| formula | symmetry | case | functional | softest optical mode frequency at q = 0 (negative if unstable) [1/cm] |
|---|---|---|---|---|
| cubic Nb₄N | Pm3̄m | - | DFT-PBEsol | 138.1 |
| trigonal AlGaAsSb | P3m1 | +1.6% [0001] uniaxial strain, lateral dimensions fixed | DFT (LDA) | 53.99 |
| orthorhombic AlTlPAs | Pmm2 | - | DFT-PBE | 59.57 |
| ideal beta-cristobalite silicon dioxide | - | uniaxial strain ε = -1.2% along [111] | non-SCC DFTB (tight binding) | -118.5 |